DFT results

r²SCAN predicts that AlNbNi2 [P6_3/mmc, hexagonal] has a real part of the dielectric constant at a wavelength of 633 nm of 23 and an imaginary part of the dielectric function at 633 nm of 34.